{"formula": "CdPtSn₂O₆", "sg": "Cmmm", "case": "at 6 GPa", "xc": "rev-vdW-DF2", "volume [Å³ per atom]": 12.5}
{"formula": "MnCo₂Ge", "sg": "Fm3̄m", "case": "at 10 GPa", "xc": "PBEsol", "volume [Å³ per atom]": 10.8}
{"formula": "CaN₆", "sg": "Fddd", "xc": "r²SCAN", "volume [Å³ per atom]": 13.2}
{"formula": "Zn5S4Te", "sg": "R3m", "xc": "WC", "volume [Å³ per atom]": 21.3}